First-principles data

crystal & symmetry & system & theory & result \\
\hline
AlNi2Co & P4/mmm, no. 123 & with the lattice vectors of CoNi2Ga & PBEsol+DMFT & largest screened d-shell local moment in the paramagnetic phase 0.770 μB; largest equal-time local magnetic moment of any d shell 1.526 μB; m*/m_band 2.012 \\
CuPtCo4 & P-6, no. 174 & - & GGA-PBEsol & calculated density 11.97 g/cc; nearest-neighbor distance averaged over all atoms 2.506 Å; cell parameter a 4.385 Å; unit-cell edge length c 4.118 Å; Pt-site bond length averaged over the 12 nearest neighbours 2.541 Å \\